DFT results

dielectric-dependent range-separated hybrid r²SCAN predicts that freestanding 1T-SnSe₂ monolayer with one F adatom (remark: the defect holds the carrier little better than the perfect sheet does; the same atoms are lower as another defect; a charge is only barely stable; such values missed their lab check) has a (+/2+) double donor level above the valence band of 0.38 eV, a (+/2+) double donor level below the conduction band of 1.98 eV and an absolute (+2/+1) transition level (vacuum level = 0) of -6.67 eV. B2GP-PLYP-D3(BJ)//ωB97X-D3(BJ) predicts that electron ionization of gaseous AlBr with loss of a neutral bromine atom to leave Al⁺ + 2e⁻ (remark: not checked against measurements) has a minimum energy thermochemically required for the reaction at 0 K of 10.36 eV.